DFT results

Compound & Case & Method & Summed spin population Σρ(S) [electrons] & Summed spin population Σρ(Si) [electrons] \\
\hline
Si (elemental silicon) & substitutional S, q = +1, S = 1/2, approximately C_3v symmetry & DD-PBE0 on HSE06 geometries & 0.05 & 0.95 \\